Computed values

| formula | case | functional | remark | initial-state oxygen 1s core-electron binding energy minus its mean value in the film without defects [eV] | ΔEB(O 1s, initial state) with respect to the same site in the defect-free cell [eV] |
|---|---|---|---|---|---|
| amorphous InGaZnO4 of low density (4.75 g/cm³) | O atom (bonded to 2 In and 1 Ga; to 3 In and 1 Ga without the defect; 3.04 Å from the defect) at an O vacancy (charge 0; the missing O was bonded to 2 In, 1 Ga and 1 Zn; nearest metals Ga at 2.0 Å, Zn at 2.5 Å, In at 2.6 Å, In at 2.9 Å and Zn at 3.3 Å) | DFT (r2SCAN) | not checked against measurements; a learned potential made the glass; with the core hole its sign may differ | 0.26 | -0.33 |